crystal & case & functional & remark & binding energy of occupied level 1 (counted from the highest, with levels of like energy grouped) [eV] & binding energy of occupied level 2 (counted from the highest, with levels of like energy grouped) [eV] & binding energy of occupied level 3 (counted from the highest, with levels of like energy grouped) [eV] & binding energy of occupied level 4 (counted from the highest, with levels of like energy grouped) [eV] & binding energy of occupied level 5 (counted from the highest, with levels of like energy grouped) [eV] & binding energy of occupied level 6 (counted from the highest, with levels of like energy grouped) [eV] \\
\hline
gaseous P(OMe)2 & name: dimethoxophosphorus & G0W0@ωB97X-D3(BJ)//ωB97X-D3(BJ) & not checked against measurements & 7.7 & 10.4 & 10.9 & 11.3 & 12.5 & 12.5 \\